First-principles data

- YIn3Te4 (space group R-3m), neutral missing indium atom (site 2 of 2), 32-atom host supercell: r2SCAN average nearest-neighbor outward relaxation at the defect site 0.068 angstrom, maximum atomic displacement in the host lattice 0.150 angstrom
- Rh4PtGa5 (space group P4/mmm), neutral missing platinum atom, 40-atom host supercell: r2SCAN average nearest-neighbor outward relaxation at the defect site -0.059 angstrom, maximum atomic displacement in the host lattice 0.095 angstrom
- Pb6SSe4Te (space group P1), neutral antisite tellurium on the selenium sublattice (site 4 of 4), 36-atom host supercell: PBEsol average nearest-neighbor outward relaxation at the defect site 0.092 angstrom, maximum atomic displacement in the host lattice 0.127 angstrom
- RuIr5 (space group Cmmm), neutral Ru vacancy, 36-atom cell: r2SCAN average nearest-neighbor outward relaxation at the defect site -0.018 angstrom, maximum atomic displacement in the host lattice 0.051 angstrom
- Sc2InHf2N5 (space group C2/m), neutral missing nitrogen atom (next to 3 Hf and 3 In), 30-atom host supercell: PBEsol average nearest-neighbor outward relaxation at the defect site -0.001 angstrom, maximum atomic displacement in the host lattice 0.371 angstrom
- Sc3Ni8Sn (space group Cm), neutral antisite scandium on the nickel sublattice (site 2 of 4), 36-atom host supercell: r2SCAN average nearest-neighbor outward relaxation at the defect site 0.052 angstrom, maximum atomic displacement in the host lattice 0.137 angstrom
- SrAl2Te4 (space group Cccm), neutral missing aluminum atom, 28-atom host supercell: r2SCAN average nearest-neighbor outward relaxation at the defect site -0.140 angstrom, maximum atomic displacement in the host lattice 0.609 angstrom
- RhPd12Ag3 (space group P4/mmm), neutral Pd vacancy (site 3 of 5), 32-atom cell: r2SCAN average nearest-neighbor outward relaxation at the defect site -0.017 angstrom, maximum atomic displacement in the host lattice 0.032 angstrom
- Ni6ZnSn (space group P-6m2), neutral antisite zinc on the nickel sublattice (site 2 of 2), 24-atom host supercell: r2SCAN average nearest-neighbor outward relaxation at the defect site 0.017 angstrom, maximum atomic displacement in the host lattice 0.081 angstrom
- Ag3VS3Se (space group R3m), neutral missing silver atom, 32-atom host supercell: PBEsol average nearest-neighbor outward relaxation at the defect site -0.190 angstrom, maximum atomic displacement in the host lattice 0.236 angstrom
- Ti3TaGe2Si6 (space group C222), neutral Ge vacancy, 24-atom cell: r2SCAN average nearest-neighbor outward relaxation at the defect site -0.040 angstrom, maximum atomic displacement in the host lattice 0.170 angstrom
- YRhPt2 (space group P4/mmm), neutral missing platinum atom, 32-atom host supercell: r2SCAN average nearest-neighbor outward relaxation at the defect site -0.028 angstrom, maximum atomic displacement in the host lattice 0.114 angstrom
- CdO (space group Pmmn), neutral missing cadmium atom (site 2 of 2), 24-atom host supercell: r2SCAN average nearest-neighbor outward relaxation at the defect site 0.483 angstrom
- AgPbBr3 (space group Pm), neutral Br vacancy (site 1 of 3), 35-atom cell: r2SCAN average nearest-neighbor outward relaxation at the defect site 0.886 angstrom, maximum atomic displacement in the host lattice 0.887 angstrom
- KHBr2 (space group P63/mmc), neutral missing bromine atom, 32-atom host supercell: HSE06 average nearest-neighbor outward relaxation at the defect site -0.901 angstrom, maximum atomic displacement in the host lattice 0.901 angstrom
- famatinite-type In3GaAs4 (space group I-42m), neutral antisite indium on the gallium sublattice, 32-atom host supercell: r2SCAN average nearest-neighbor outward relaxation at the defect site 0.138 angstrom, maximum atomic displacement in the host lattice 0.140 angstrom
- Ca2Ni3CuGa4 (space group P-4m2), neutral missing nickel atom (4-fold site), 30-atom host supercell: r2SCAN average nearest-neighbor outward relaxation at the defect site -0.079 angstrom, maximum atomic displacement in the host lattice 0.205 angstrom
- Sn2Si6C7Ge (space group Cm), neutral missing silicon atom (site 3 of 6), 32-atom host supercell: r2SCAN (remark: doubtful: the cell, or its vacuum, may be too small for this result) average nearest-neighbor outward relaxation at the defect site 0.538 angstrom, maximum atomic displacement in the host lattice 0.937 angstrom
- Pd7Ag6 (space group R-3m), neutral missing silver atom (16-fold site), 52-atom host supercell: r2SCAN average nearest-neighbor outward relaxation at the defect site -0.013 angstrom, maximum atomic displacement in the host lattice 0.191 angstrom
- Ni5O8 (space group C2/m), neutral Ni vacancy (site 1 of 3), 26-atom cell: r2SCAN (remark: not the ground state) average nearest-neighbor outward relaxation at the defect site 0.106 angstrom, maximum atomic displacement in the host lattice 0.208 angstrom
- CsRbMg2Bi2 (space group P4mm), neutral missing rubidium atom, 24-atom host supercell: r2SCAN average nearest-neighbor outward relaxation at the defect site -0.030 angstrom, maximum atomic displacement in the host lattice 0.130 angstrom
- RuAl6Si2 (space group P31m), neutral missing silicon atom, 27-atom host supercell: r2SCAN average nearest-neighbor outward relaxation at the defect site -0.002 angstrom, maximum atomic displacement in the host lattice 0.143 angstrom
- Pd4CuAl3 (space group P4/mmm), neutral Pd vacancy (8-fold site), 32-atom cell: r2SCAN average nearest-neighbor outward relaxation at the defect site -0.109 angstrom, maximum atomic displacement in the host lattice 0.164 angstrom
- Zr4CuC2N (space group R-3m), neutral missing copper atom, 32-atom host supercell: r2SCAN average nearest-neighbor outward relaxation at the defect site -0.020 angstrom, maximum atomic displacement in the host lattice 0.032 angstrom
- La2Au4Ga3Sb (space group P-4m2), neutral antisite gallium on the lanthanum sublattice, 30-atom host supercell: r2SCAN average nearest-neighbor outward relaxation at the defect site 0.020 angstrom, maximum atomic displacement in the host lattice 0.165 angstrom
- CoPt9Cu2 (space group P4/mmm), neutral missing platinum atom (site 3 of 4), 48-atom host supercell: r2SCAN average nearest-neighbor outward relaxation at the defect site -0.051 angstrom, maximum atomic displacement in the host lattice 0.057 angstrom
- MgNi9Ge2 (space group P4/mmm), neutral missing germanium atom, 48-atom host supercell: r2SCAN average nearest-neighbor outward relaxation at the defect site -0.041 angstrom, maximum atomic displacement in the host lattice 0.065 angstrom
- In2GaAl3N6 (space group R3), neutral missing indium atom (site 1 of 2), 48-atom host supercell: r2SCAN average nearest-neighbor outward relaxation at the defect site 0.030 angstrom, maximum atomic displacement in the host lattice 0.161 angstrom
- Zn8SSeTe6 (space group Pmm2), neutral Te-on-Zn antisite (next to 1 S, 1 Se and 2 Te), 32-atom cell: r2SCAN average nearest-neighbor outward relaxation at the defect site 0.259 angstrom, maximum atomic displacement in the host lattice 0.549 angstrom
- FeCo5Ni12 (space group Cmmm), neutral missing cobalt atom (site 2 of 3), 36-atom host supercell: PBEsol average nearest-neighbor outward relaxation at the defect site -0.022 angstrom, maximum atomic displacement in the host lattice 0.049 angstrom
- Ta2Mo2S3Se5 (space group P3m1), neutral antisite sulfur on the selenium sublattice (site 1 of 5), 48-atom host supercell: r2SCAN+rVV10 average nearest-neighbor outward relaxation at the defect site -0.030 angstrom, maximum atomic displacement in the host lattice 0.030 angstrom
- HfV3C4 (space group R-3m), neutral missing vanadium atom (site 1 of 2), 32-atom host supercell: r2SCAN average nearest-neighbor outward relaxation at the defect site 0.051 angstrom, maximum atomic displacement in the host lattice 0.070 angstrom